First-principles data

formula & functional & remark & thermodynamic threshold energy at 0 K [eV] \\
\hline
gas-phase dissociative ionization e⁻ + WMe4 → WMe3 + CH3⁺ + 2 e⁻ & PBE0-D3(BJ)//ωB97X-D3(BJ) & not checked against measurements & 12.92 \\